r2SCAN gives Bi2GeO5 (space group Pnma) an occupation n_4p per Ge atom of 1.0, an occupied Ge 4p band center relative to the valence band maximum of -4.66 eV, an occupation n_2p per O atom of 5.0 and an occupied O 2p band center relative to the valence band maximum of -2.89 eV.
r2SCAN predicts that PdPtSn2 (space group P21/m) has an occupation n_4d per Pd atom of 9.3, a band center ε_4d − EF of occupied Pd states of -3.32 eV, an occupation n_5d per Pt atom of 9.1, a band center ε_5d − EF of occupied Pt states of -3.55 eV, an occupation n_5s per Sn atom of 1.5 and a band center ε_5s − EF of occupied Sn states of -7.33 eV.
r2SCAN+U+rVV10 predicts that TlAgMnBr6 (space group P312) has an occupation n_6s per Tl atom of 1.3, a band center ε_6s − EF of occupied Tl states of -5.99 eV, an occupation n_6p per Tl atom of 1.3, an occupation n_4d per Ag atom of 9.8, a band center ε_4d − EF of occupied Ag states of -2.56 eV and an occupation n_3d per Mn atom of 5.2.
r2SCAN+rVV10 gives K3Bi3US8 (space group R-3m) an occupation n_5f per U atom of 2.9, an occupied U 5f band center relative to the valence band maximum of -0.71 eV, an occupation n_3p per S atom of 4.8 and an occupied S 3p band center relative to the valence band maximum of -2.78 eV.
r2SCAN+rVV10 gives CrO3 (space group Pmc21) an occupation n_3d per Cr atom of 3.9, an occupied Cr 3d band center relative to the valence band maximum of -3.73 eV, an occupation n_2p per O atom of 4.5 and an occupied O 2p band center relative to the valence band maximum of -2.36 eV.
r2SCAN gives Ho3CuSnS7 (space group P63) an occupation n_3p per S atom of 4.7 and an occupied S 3p band center relative to the valence band maximum of -2.71 eV.
r2SCAN gives RhAl6 (space group Cmcm) an occupation n_4d per Rh atom of 8.5, a band center ε_4d − EF of occupied Rh states of -4.19 eV, an occupation n_3p per Al atom of 2.1 and a band center ε_3p − EF of occupied Al states of -4.70 eV.
r2SCAN+rVV10 predicts that Cs3PmHo2S6 (space group C2/m) has an occupation n_5p per Cs atom of 6.0, an occupied Cs 5p band center relative to the valence band maximum of -7.97 eV, an occupation n_5d per Pm atom of 1.8, an occupation n_5d per Ho atom of 1.8, an occupation n_3p per S atom of 4.9 and an occupied S 3p band center relative to the valence band maximum of -1.35 eV.
r2SCAN gives SrMgNiZn2 (space group Imm2) an occupation n_3d per Ni atom of 9.2, a band center ε_3d − EF of occupied Ni states of -1.48 eV, an occupation n_3d per Zn atom of 10 and a band center ε_3d − EF of occupied Zn states of -7.34 eV.
r2SCAN+rVV10 gives C4H8ClCuOS (space group P21/c) an occupation n_3d per Cu atom of 9.8, an occupied Cu 3d band center relative to the valence band maximum of -1.12 eV, an occupation n_1s per H atom of 0.6, an occupied H 1s band center relative to the valence band maximum of -6.02 eV, an occupation n_2p per C atom of 2.8 and an occupied C 2p band center relative to the valence band maximum of -6.24 eV.
r2SCAN gives Zr2Pd4Zn3 (space group C2/m) an occupation n_4d per Zr atom of 3.2, a band center ε_4d − EF of occupied Zr states of -2.88 eV, an occupation n_4d per Pd atom of 9.3, a band center ε_4d − EF of occupied Pd states of -3.82 eV, an occupation n_3d per Zn atom of 9.9 and a band center ε_3d − EF of occupied Zn states of -7.73 eV.
r2SCAN predicts that Ba3YbNb2O9 (space group P-3m1) has an occupation n_4d per Nb atom of 2.6, a band center ε_4d − EF of occupied Nb states of -6.46 eV, an occupation n_2p per O atom of 5.0 and a band center ε_2p − EF of occupied O states of -5.17 eV.
r2SCAN predicts that La2Ga3Ge4 (space group Cmce) has an occupation n_4p per Ga atom of 1.8, a band center ε_4p − EF of occupied Ga states of -4.42 eV, an occupation n_4s per Ge atom of 1.4, a band center ε_4s − EF of occupied Ge states of -8.32 eV, an occupation n_4p per Ge atom of 2.7 and a band center ε_4p − EF of occupied Ge states of -2.95 eV.
r2SCAN predicts that Sr2Pt4BiSb3 (space group P-4m2) has an occupation n_5s per Sb atom of 1.7, a band center ε_5s − EF of occupied Sb states of -9.99 eV, an occupation n_5p per Sb atom of 3.6 and a band center ε_5p − EF of occupied Sb states of -3.83 eV.
r2SCAN predicts that CaLaAg3 (space group Cmcm) has an occupation n_5d per La atom of 2.2, a band center ε_5d − EF of occupied La states of -2.04 eV, an occupation n_4f per La atom of 0.1, a band center ε_4f − EF of occupied La states of -1.79 eV, an occupation n_4d per Ag atom of 9.8 and a band center ε_4d − EF of occupied Ag states of -5.10 eV.
r2SCAN gives Ti6Sn2N (space group P-3m1) an occupation n_3d per Ti atom of 2.9, a band center ε_3d − EF of occupied Ti states of -1.53 eV, an occupation n_5s per Sn atom of 1.4, a band center ε_5s − EF of occupied Sn states of -8.37 eV, an occupation n_5p per Sn atom of 3.3 and a band center ε_5p − EF of occupied Sn states of -3.09 eV.